Computed values

Q: What does DFT-HSE06 give for a substitutional La impurity at the Hf site paired with Cu at an interstitial site in baddeleyite-type hafnia (charge +1, spin 1/2, about C1 symmetry)?
A: The combined contribution of all copper atoms to the net spin magnetisation is 0.63 electrons, the combined contribution of all hafnium atoms to the net spin magnetisation is -0.01 electrons, the combined contribution of all lanthanum atoms to the net spin magnetisation is 0.00 electrons and the combined contribution of all oxygen atoms to the net spin magnetisation is 0.38 electrons.